Calculated properties

Y5AgCu2 (I4/mcm), neutral C interstitial, 32-atom cell
functional: r2SCAN+D3(BJ)
density of states within about 0.4 eV of the Fermi level: 1.004 states/eV per atom

monoclinic La-Ru-Zn compound La₃Ru₂Zn₉ (C2/m)
functional: HSE06 hybrid DFT
density of states within about 0.4 eV of the Fermi level: 0.515 states/eV per atom

Pt4AgTe8 (I-4m2), P substituting for Te (4-fold site), 1 in 16
functional: r2SCAN meta-GGA
density of states within about 0.4 eV of the Fermi level: 0.332 states/eV per atom

monoclinic Y-Cu-Ga compound Y₂Cu₂Ga (C2/m), neutral Ga_{Y} defect, 35-atom cell
functional: HSE06 hybrid DFT
density of states within about 0.4 eV of the Fermi level: 0.522 states/eV per atom

orthorhombic Ta-Pd compound TaPd₂ (Immm), Pt_{Pd} defect, 1 in 18
functional: optPBE-vdW
density of states within about 0.4 eV of the Fermi level: 0.587 states/eV per atom

rhombohedral Ag1 Cu3 Hf3 In4 Mg4 Zr1 (R3m)
functional: r2SCAN meta-GGA
remark: doubtful
density of states within about 0.4 eV of the Fermi level: 0.407 states/eV per atom

triclinic nickel antimonide Ni₅Sb₂ (P-1), Au_{Ni} defect (site 3 of 4), 1 in 20
functional: r2SCAN meta-GGA
remark: doubtful: the cells may differ in a second way, such as a distortion that only some of them made, so their differences needn't come from the stated change
density of states within about 0.4 eV of the Fermi level: 0.711 states/eV per atom

hexagonal TaN (tantalum nitride) (P-62m)
functional: optPBE-vdW
density of states within about 0.4 eV of the Fermi level: 0.111 states/eV per atom

HfZrSi2 (Pmc21)
functional: MS-PBEl
density of states within about 0.4 eV of the Fermi level: 0.280 states/eV per atom

Y4SiGeS2 (I-4m2)
functional: HSE06 hybrid DFT
density of states within about 0.4 eV of the Fermi level: 0.146 states/eV per atom

Au5AgGa (P4/mmm), neutral Ag vacancy, 28-atom cell
functional: HSE06 hybrid DFT
density of states within about 0.4 eV of the Fermi level: 0.265 states/eV per atom

triclinic Ge8 Si3 Sn3 (P1)
functional: DFT (PBEsol)
density of states within about 0.4 eV of the Fermi level: 0.101 states/eV per atom

tetragonal UNCl (uranium nitride chloride) (P4/nmm)
functional: PBEsol+U
remark: doubtful
density of states within about 0.4 eV of the Fermi level: 0.016 states/eV per atom
spin polarisation near the Fermi level: 100 %

MoAl5 (P6322), Ir substituting for Al (site 2 of 3), 1 in 40
functional: r2SCAN meta-GGA
density of states within about 0.4 eV of the Fermi level: 0.272 states/eV per atom

orthorhombic Ir-Ni-Cu-Al compound IrNi₂CuAl₄ (Pmm2)
functional: r2SCAN+rVV10
density of states within about 0.4 eV of the Fermi level: 0.318 states/eV per atom

tetragonal Ta-Au-Cu compound TaAu₂Cu (P4/mmm), neutral Oᵢ defect, 32-atom cell
functional: DFT-LDA
density of states within about 0.4 eV of the Fermi level: 0.548 states/eV per atom

monoclinic strontium titanium vanadium oxide SrTiVO₅ (C2/c), Rb_{Sr} defect, 1 in 4
functional: r2SCAN+D3(BJ)-ATM
remark: doubtful: the cells may differ in a second way, such as a distortion that only some of them made, so their differences needn't come from the stated change
density of states within about 0.4 eV of the Fermi level: 0.140 states/eV per atom
spin polarisation near the Fermi level: 91.36 %
largest spin moment on one atom: 0.987 μB

monoclinic yttrium telluride YTe₂ (C2/m)
functional: DFT (PBEsol)
density of states within about 0.4 eV of the Fermi level: 0.389 states/eV per atom

hexagonal V₃S₄ (trivanadium tetrasulfide) (P6₃/m)
functional: N12
density of states within about 0.4 eV of the Fermi level: 0.613 states/eV per atom

rhombohedral Ba-Au-Ag compound Ba₈AuAg₃ (R-3m)
functional: TASK
density of states within about 0.4 eV of the Fermi level: 0.938 states/eV per atom

hexagonal scandium germanide Sc₅Ge₃ (P6₃/mcm), Ta_{Ge} defect, 1 in 12
functional: r2SCAN meta-GGA
density of states within about 0.4 eV of the Fermi level: 0.649 states/eV per atom

V3CrSnTe8 (R3m), neutral Te vacancy (next to 1 Cr, 1 Sn and 2 V), 26-atom cell
functional: r2SCAN meta-GGA
density of states within about 0.4 eV of the Fermi level: 0.314 states/eV per atom
spin polarisation near the Fermi level: 75.90 %
net spin moment of the cell: 17.91 μB
largest spin moment on one atom: 3.458 μB

tetragonal Ta-V-Ga compound TaV₂Ga (P4/mmm)
functional: DFT (PBEsol)
density of states within about 0.4 eV of the Fermi level: 0.833 states/eV per atom

monoclinic Ge3 Nb4 Si5 Ti4 (Pm)
functional: DFT (PBEsol)
density of states within about 0.4 eV of the Fermi level: 0.551 states/eV per atom

NbSe2 (P-6m2), La substituting for Nb (site 1 of 3), 1 in 12
functional: HSE06+D3(BJ)
density of states within about 0.4 eV of the Fermi level: 0.569 states/eV per atom

Ta3V8Au (P3m1), Sc substituting for Ta (next to 3 Au, 1 Ta and 12 V), 16.7% Sc
functional: HSE06 hybrid DFT
density of states within about 0.4 eV of the Fermi level: 0.655 states/eV per atom

Ba6PdAg5 (C2/m), neutral Pd-on-Ag antisite (next to 8 Ba), 36-atom cell
functional: HSE06 hybrid DFT
density of states within about 0.4 eV of the Fermi level: 0.677 states/eV per atom

SrIrCoO6 (P312), neutral H interstitial, 27-atom cell
functional: optB88-vdW
density of states within about 0.4 eV of the Fermi level: 0.665 states/eV per atom
spin polarisation near the Fermi level: -0.41 %
net spin moment of the cell: 1.119 μB
largest spin moment on one atom: 0.382 μB

A15 Ti₃Pt
functional: rev-vdW-DF2
density of states within about 0.4 eV of the Fermi level: 1.232 states/eV per atom

triclinic platinum gold tin antimonide PtAu₅Sn₆Sb₆ (P1), middle pair
functional: HSE06 hybrid DFT
remark: doubtful
density of states within about 0.4 eV of the Fermi level: 0.417 states/eV per atom

trigonal titanium tantalum nitride TiTaN (P3m1), Zr_{Ti} defect, 16.7% Zr
functional: DFT (PBEsol)
density of states within about 0.4 eV of the Fermi level: 0.341 states/eV per atom

trigonal Ru-Co compound RuCo (P3m1)
functional: HSE06 hybrid DFT
remark: doubtful: the cell isn't fully relaxed
density of states within about 0.4 eV of the Fermi level: 0.472 states/eV per atom
spin polarisation near the Fermi level: -16.89 %
largest spin moment on one atom: 2.307 μB